{"compound": "trigonal K3HF2", "space_group": "P-3m1", "method": "DFT (LDA)", "electron band mass [m_e]": 0.53}